compound	system	theory	length of the shortest aluminum–nickel bond [Å]	longest Al-Ni bond distance [Å]	minimum bond distance r_min(Al–Al) [Å]	length of the longest aluminum–aluminum bond [Å]	length of the Al-C bond to the adsorbed species [Å]
NiAl(110) (clean surface)	surface Al atom (bonded to 6 Ni and 4 Al, and to C of the adsorbate; 0.1 Å above the adsorbate-free surface's top heavy atom; one of 2 alike) beside intact adsorbed thiophene, coverage 1.08 per nm²	r2SCAN+rVV10	2.44	2.72	2.92	2.96	2.05